Simulation summary

Compound & Space group & Case & Functional & Energy of a vacancy of O with the RPA's correction [eV] \\
\hline
orthorhombic NiIrO$_4$ & Cmmm, #65 & neutral vacant O site (Va$_{O}$) & r2SCAN with the RPA's correction & 2.44 \\
monoclinic Li$_2$ZrO$_3$ & C2/c, #15 & neutral vacant O site (Va$_{O}$) & r2SCAN with the RPA's correction & 7.18 \\